Calculated properties

When the reaction Rh(C2H4)2(acac)* → Rh(CH3C(O)CHC(CH2)O)(C2H4)2* + H* on Rh(111) (acac: acetylacetonate) is calculated with harmonic transition-state theory on RPBE//rev-vdW-DF2 (remark: it probably has a faster way to split), the log₁₀(k_−1/s⁻¹), reverse step, per site with θ = 1 for each reacting adsorbate, T = 300 °C is 5.5 and the log10 of the probability of reaction per surface impingement from the gas at 300 °C is -15.0.

When the reaction Ti(CH3CH(CH3)O)3* → Ti(CH3CH(CH3)O)2* + CH3CH(CH3)O* on Si-terminated C49-TiSi2(021) (axes a < c < b) is calculated with harmonic transition-state theory on RPBE//rev-vdW-DF2 (remark: the surface itself rearranges), the log₁₀(k_−1/s⁻¹), reverse step, per site with θ = 1 for each reacting adsorbate, T = 300 °C is 8.0.

We ran harmonic transition-state theory on optB88-vdW//rev-vdW-DF2 on NbF* dissociation to Nb* and F* on the Si-terminated NbSi2(10-12) surface (remark: the same calculation in rev-vdW-DF2 missed its lab check on barriers; the surface itself rearranges; the saddle has no imaginary mode on a rigid slab; an earlier saddle may be higher) and found that its log₁₀(k_−1/s⁻¹), reverse step, per site with θ = 1 for each reacting adsorbate, T = 300 °C is 13.1.

We ran harmonic transition-state theory on rev-vdW-DF2 on the reaction Ru(C2H5)Cl3* → RuCl3* + C2H5* on Al-terminated RuAl(100) (remark: this method missed its lab check on barriers; a bond is so stretched that an adsorbate may be little more than its pieces) and found that its log₁₀(k_−1/s⁻¹), reverse step, per site with θ = 1 for each reacting adsorbate, T = 300 °C is 3.3.